DFT results

At the rev-vdW-DF2 on r2SCAN+rVV10 geometries level, one Cl2 molecule in SiO₂ in non-crystalline form (site of lowest insertion energy in one supercell, nearest atom of the unperturbed glass 3 Å from its center, tightest contact Cl–O 2.80 Å) (remark: not checked against measurements; a learned potential made the glass) shows a solution energy (from the free gas, negative if bound) of -0.34 eV.

According to PBEsol on rescaled r2SCAN geometries, interstitial P in TiSi2 (space group Fddd) (most stable site, P taken from PH3 with release of H2) (remark: not checked against measurements; a lower, broken-up form of the interstitial isn't counted) has a solution energy (without zero-point energy) of 2.17 eV and a solution energy (with zero-point energy from r2SCAN) of 1.99 eV.